DFT results

formula & symmetry & functional & remark & result \\
\hline
CuSn & Cmcm & r2SCAN meta-GGA & - & width of the hyperbolic frequency range 0.00 eV; mean imaginary dielectric constant ε₂ due to interband transitions at wavelengths of 800 to 2500 nm 41 \\
AgIr4Te8 & F-43m & r²SCAN+rVV10 & metallic, and in good metals electrons carry most of the heat & ratio of bulk to shear moduli (K/G) 3.99; longitudinal sound velocity 2.93 km s⁻¹; transverse elastic wave velocity v$_t$ 1.27 km s⁻¹; average speed of sound 1.43 km s⁻¹; θ$_{Debye}$ 143 K; minimum lattice thermal conductivity 0.34 W m-1 K-1 \\
ScNi4Zn2 & I4/mmm & r2SCAN meta-GGA & - & volume per atom 13 Å^3/atom \\
Zn$_3$GaAl$_3$ & P6$_3$/m & r2SCAN meta-GGA & - & reflectivity at 450 nm 94 %; reflectivity at 550 nm 94 %; reflectivity at 633 nm 94 %; reflectivity at 650 nm 94 % \\
KAc$_2$AlO$_5$ & I4/mcm & r2SCAN meta-GGA & - & splitting of the top two valence bands 0.00 eV \\
KLiHfF$_6$ & P$\bar{3}$1c & r2SCAN meta-GGA & - & splitting of the top two valence bands 0.00 eV \\
RbTlNpSe3 & P21/m & HSE06 hybrid DFT & - & theoretical E$_g$^dir 1.81 eV \\
FePd$_8$Al$_2$ & C2/m & r2SCAN meta-GGA & - & average volume of iron atoms by Bader partitioning 11.2 Å3; average volume of palladium atoms by Bader partitioning 17.1 Å3; average volume of aluminum atoms by Bader partitioning 5.9 Å3 \\
RbCoHfS$_3$ & P2$_1$/m & r2SCAN meta-GGA & - & d$_{NN}$(Co–S) 2.28 Å; d$_{NN}$(Hf–S) 2.50 Å; d$_{NN}$(Rb–S) 3.29 Å \\
CsErTa$_6$Cl$_{18}$ & P$\bar{3}$1c & r²SCAN+rVV10 & - & effective mass of electrons 9.70 mₑ \\
TlFeMo2O8 & Pnma & r²SCAN+U & - & m$_e$*[010] 7.7 mₑ \\
Fr$_5$KH$_6$ & C2/m & r²SCAN+rVV10 & - & effective mass of electrons 0.43 mₑ \\